We ran PBEsol+DMFT on the neutral Va_Sb defect (next to 3 Pt and 1 Sb) in manganese platinum antimonide MnPt3Sb8 in R-3 (calculated in a cell of 24 atoms) (remark: not the ground state) and found that its max. long-lived d moment (PM state) is 3.097 Bohr magnetons and its largest instantaneous d-shell moment m_inst is 3.307 Bohr magnetons.

When the (110) surface plane of MnAl4 intermetallic in I4/m (13.2 Å thick) is calculated with PBEsol+DMFT, the max. long-lived d moment (PM state) is 2.042 Bohr magnetons and the largest instantaneous d-shell moment m_inst is 2.609 Bohr magnetons.

When Rh2NiAl4 intermetallic in R-3m is calculated with PBEsol+DMFT, the max. long-lived d moment (PM state) is 0.025 Bohr magnetons, the largest instantaneous d-shell moment m_inst is 1.077 Bohr magnetons and the ratio of the quasiparticle effective mass to the band mass is 1.078.

When the scandium titanium nitride Sc3Ti5N8 in R-3m is calculated with PBEsol+DMFT, the max. long-lived d moment (PM state) is 0.093 Bohr magnetons and the largest instantaneous d-shell moment m_inst is 1.421 Bohr magnetons.

When full-Heusler GaMnCo2 is calculated with PBEsol+DMFT, the max. long-lived d moment (PM state) is 3.297 Bohr magnetons and the largest instantaneous d-shell moment m_inst is 3.508 Bohr magnetons.

We ran PBEsol+DMFT on C15 Co2Ta and found that its max. long-lived d moment (PM state) is 0.273 Bohr magnetons and its largest instantaneous d-shell moment m_inst is 1.499 Bohr magnetons.

We ran PBEsol+DMFT on Co substituting for Mn (next to 12 Mn) in Mn7Fe in Fm-3m (1 in 28) and found that its max. long-lived d moment (PM state) is 0.585 Bohr magnetons and its largest instantaneous d-shell moment m_inst is 2.104 Bohr magnetons.

When Fe2Ni3Pt4 intermetallic in Fmm2 is calculated with PBEsol+DMFT, the max. long-lived d moment (PM state) is 2.652 Bohr magnetons and the largest instantaneous d-shell moment m_inst is 2.859 Bohr magnetons.

We ran PBEsol+DMFT on the neutral Va_Ta defect in TaIrCo4 intermetallic in F-43m (calculated in a cell of 24 atoms) and found that its max. long-lived d moment (PM state) is 0.780 Bohr magnetons and its largest instantaneous d-shell moment m_inst is 1.604 Bohr magnetons.

We ran PBEsol+DMFT on the neutral Va_Se defect (site 2 of 2) in ordered MoS0.25Se0.5Te1.25 in P3m1 (calculated in a cell of 36 atoms) and found that its max. long-lived d moment (PM state) is 0.278 Bohr magnetons and its largest instantaneous d-shell moment m_inst is 1.842 Bohr magnetons.

We ran PBEsol+DMFT on CrB-type NbB in Cmcm and found that its max. long-lived d moment (PM state) is 0.083 Bohr magnetons, its largest instantaneous d-shell moment m_inst is 1.683 Bohr magnetons and its ratio of the quasiparticle effective mass to the band mass is 1.069.

We ran PBEsol+DMFT on the neutral Bi_La defect (site 2 of 2) in lanthanum bismuth iron oxide La2BiFeO6 in R3 (calculated in a cell of 30 atoms) and found that its max. long-lived d moment (PM state) is 4.751 Bohr magnetons and its largest instantaneous d-shell moment m_inst is 4.775 Bohr magnetons.

When Ti substituting for Nb in cubic perovskite BaNbO3 in Pm-3m (25% Ti) is calculated with PBEsol+DMFT, the max. long-lived d moment (PM state) is 0.231 Bohr magnetons and the largest instantaneous d-shell moment m_inst is 1.476 Bohr magnetons.

When AgNi2VS4 in P-42m is calculated with PBEsol+DMFT, the max. long-lived d moment (PM state) is 0.455 Bohr magnetons and the largest instantaneous d-shell moment m_inst is 1.764 Bohr magnetons.

We ran PBEsol+DMFT on Ti4MnCu in P4/mmm and found that its max. long-lived d moment (PM state) is 0.409 Bohr magnetons and its largest instantaneous d-shell moment m_inst is 1.868 Bohr magnetons.

When the Nb_Ta defect in tantalum oxide TaO2 in I4_1/a (1 out of 8) is calculated with PBEsol+DMFT, the max. long-lived d moment (PM state) is 0.033 Bohr magnetons and the largest instantaneous d-shell moment m_inst is 1.395 Bohr magnetons.